Computed values

r2SCAN predicts that the hafnium tantalum niobium carbide HfTaNbC3 (space group Imm2) (-1.5% uniaxial strain along [100], other dimensions held) (remark: without LO-TO splitting) has a top zone-centre optical mode of 664 cm-1. r²SCAN+D3(BJ) predicts that SnBa2OS3 (space group Immm) (remark: without LO-TO splitting) has a top zone-centre optical mode of 505 cm-1.